{"compound": "Al2SeS", "space_group": "P-6m2", "system": "+2.25% biaxial strain in the (0001) plane, other dimensions held", "method": "PBE+D3(BJ)", "minimum optical phonon frequency ω_min at the Γ point (imaginary modes negative) [1/cm]": 24.96, "orientationally averaged electronic relative permittivity εr,∞": 6.168}
{"compound": "AgCuPdSb", "space_group": "F4̄3m", "system": "keeping the AgCuPdAl lattice", "method": "PET-MAD-S 1.6 (machine-learned potential)", "minimum optical phonon frequency ω_min at the Γ point (imaginary modes negative) [1/cm]": 143.1}
{"compound": "Ag₂CuAl", "space_group": "Pmm2", "method": "SevenNet-l3i5 (machine-learned potential)", "minimum optical phonon frequency ω_min at the Γ point (imaginary modes negative) [1/cm]": 62.52}
{"compound": "O3-LiCoO₂", "system": "ε_[0001] = +1.5%, uniaxial", "method": "PET-OMAD-S (machine-learned potential)", "minimum optical phonon frequency ω_min at the Γ point (imaginary modes negative) [1/cm]": 229.5}